| Formula | Space group | Theory | ΔHf [eV/atom] | experimental value |
|---|---|---|---|---|
| TlCaMnBr6 | P-3 | r²SCAN+U+rVV10 | -1.4 | - |
| TiMn3Na4Se8 | #166 | DFT-r2SCAN | -1.1 | - |
| GaZn6NiSr2 | #166 | DFT-r2SCAN | -0.2 | - |
| CrCs3Se4 | #39 | r²SCAN+rVV10 | -1.0 | - |
| Sc5Co4Rh | P4/mmm | DFT-r2SCAN | -0.5 | - |
| SnCdNa2Br6 | #146 | r²SCAN+rVV10 | -1.2 | - |
| PdRhY2 | #123 | DFT-r2SCAN | -0.9 | - |
| Au6Mg8Sc | #148 | DFT-r2SCAN | -0.6 | - |
| Co5Mn | #12 | DFT-r2SCAN | -0.1 | - |
| CuZrTiSe4 | Imma | DFT-r2SCAN | -1.2 | - |
| NiFeLa2Ge4 | #38 | DFT-r2SCAN | -0.7 | - |
| NiP3O9 | #56 | r²SCAN+U | -2.1 | - |
| SrHgO2 | R-3m | DFT-r2SCAN | -1.9 | - |
| Sn2Ga3In4 | #15 | DFT-r2SCAN | 0.1 | - |
| hcp Fe | #194 | DFT-r2SCAN | 0.2 | - |
| SnAgLiBr4 | #74 | r²SCAN+rVV10 | -0.9 | - |
| SrNi12Si6 | R-3m | DFT-r2SCAN | -0.5 | - |
| Cu3Ag2Au3 | Immm | DFT-r2SCAN | 0.0 | - |
| Rb11O5Br | #12 | r²SCAN+rVV10 | -1.2 | - |
| SnIn2Se | #122 | r²SCAN+rVV10 | -0.3 | - |
| SrGeOS2 | #19 | DFT-r2SCAN | -1.7 | - |
| Sn2Cu2Sr | #12 | DFT-r2SCAN | -0.4 | - |
| C12H42Cl14N6Pb | #2 | r²SCAN+rVV10 | -0.5 | - |
| CdPbNa2Te4 | #82 | r²SCAN+rVV10 | -0.5 | - |
| MnCrTi3P6O24 | #1 | r²SCAN+U | -2.7 | - |
| CrSiO2 | #13 | r²SCAN+U | -1.7 | - |
| Pt4HfCa2Si3 | #115 | DFT-r2SCAN | -1.0 | - |
| Fr2Se2O5 | #8 | r²SCAN+rVV10 | -1.4 | - |
| Ti2NiS4 | #227 | DFT-r2SCAN | -1.3 | - |
| UMnLi2Te4 | #10 | r²SCAN+rVV10 | -0.9 | - |
| MgI2·2H2O | #12 | r²SCAN+rVV10 | -1.2 | - |
| BiPr | #123 | r²SCAN+rVV10 | -1.0 | BiPr (NaCl type, Fm-3m): formation enthalpy = -47.8 kcal/mol |